DFT results

| Formula | Space group | System | Theory | Remark | Result |
|---|---|---|---|---|---|
| Fe3Ge | Fm-3m | antimony dopant on an iron site (Sb_Fe) (next to 8 Fe), on 1 of 24 sublattice sites | PBEsol+DMFT | - | maximum long-time d-shell magnetic moment in the paramagnetic phase 2.456 Bohr magnetons; highest instantaneous on-site magnetic moment of the d electrons 2.684 Bohr magnetons |
| GdP5(001) surface | P2_1/m | film thickness 10.4 Å | r2SCAN meta-GGA | doubtful: the cell's symmetry or starting geometry may have kept it from a lower structure | calculated E_gap 0.0 eV |
| Au2Ag8In | C2/m | (110) surface, 7.9 Å film | AM05 | doubtful | DOS near EF (about ±0.2 eV) 0.320 states/eV per atom |
| NiPd3Si4 | Pm | germanium dopant on a silicon site (Ge_Si) (site 2 of 4), on 1 of 16 sublattice sites | optB86b-vdW | doubtful: it includes the strain energy of another functional's geometry | substitution energy 0.2 eV |